DFT results

| Formula | Case | Functional | Result |
|---|---|---|---|
| gaseous Si3Cl8⁺ | doublet, cation of: octachlorotrisilane | ωB97X-D3(BJ) | shortest Si–Cl bond 1.992 Å; maximum Si–Cl bond length 1.998 Å; bond distance R(Si-Si) 2.441 Å |
| gaseous (CH2SiCl2)2⁻ | doublet, anion of: 1,1,3,3-tetrachloro-1,3-disilacyclobutane | ωB97X-D3(BJ) | shortest Si–Cl bond 2.079 Å; maximum Si–Cl bond length 2.282 Å; shortest Si–C bond 1.846 Å; maximum Si–C bond length 1.936 Å; carbon–hydrogen bond length 1.088 Å |